crystal; symmetry; functional; remark; result
monoclinic Pd2Au3Bi2Si3; P2/m; DFT (PBE); -; density of states within about 0.2 eV of the Fermi level 0.320 states/eV per atom
trigonal Zr2S3Se; P-3m1; PET-OMat-S (machine-learned potential); doubtful: it includes the strain energy of another functional's geometry; formation energy -1.31 eV per atom